According to Quantum ESPRESSO (PBE), a 10 µm thick 4H-GaN layer with a doping concentration of 1 × 10¹⁶ cm⁻³ has a V_(BR) of 1040 V, a log₁₀ tunnelling current density at breakdown of -0.0324 A/cm² and an impact ionization (II) threshold for holes of 2.88 eV.
At the VASP (mBJ) level, a 14 µm thick 3C-BP layer doped at 2 × 10¹⁵ cm⁻³ shows a V_(BR) of 763 V, a peak electric field at breakdown of 0.815 MV/cm, a field for an electron ionization rate of 10⁴ cm⁻¹ of 1.00 MV/cm and an electron drift velocity v_d at breakdown of 1.27 10⁷ cm/s.
At the diode avalanche simulation with ionisation coefficients from HSE06-matched PBE bands and PBE phonons level, a 1.1 µm, 1×10¹⁵ cm⁻³ doped AlAs layer shows a V_(BR) of 51.2 V.
According to Quantum ESPRESSO (PBE), a WZ-SiC layer (thickness d = 8 µm, doping N = 2 × 10¹⁵ cm⁻³) has a V_(BR) of 1050 V, an electron drift velocity v_d at breakdown of 1.26 10⁷ cm/s and an impact ionization (II) threshold for holes of 3.59 eV.
At the VASP (PBE) level, a 20 µm thick, 1.8×10¹⁶ cm⁻³ doped wurtzite AlGaN2 drift region shows a V_(BR) of 1530 V, a peak electric field at breakdown of 3.38 MV/cm, a log₁₀ tunnelling current density at breakdown of -4.21 A/cm² and an impact ionization (II) threshold for holes of 4.01 eV.
According to VASP (PBE), a WZ-BN layer (thickness d = 9 µm, doping N = 2 × 10¹⁵ cm⁻³) has a V_(BR) of 3970 V, a field for an electron ionization rate of 10⁴ cm⁻¹ of 8.79 MV/cm and an impact ionization (II) threshold for holes of 7.24 eV.
According to Quantum ESPRESSO (PBE), 10 um 3C-C with 2E15/cm3 doping has a V_(BR) of 2110 V, an electron drift velocity v_d at breakdown of 1.72 10⁷ cm/s and an impact ionization (II) threshold for holes of 6.30 eV.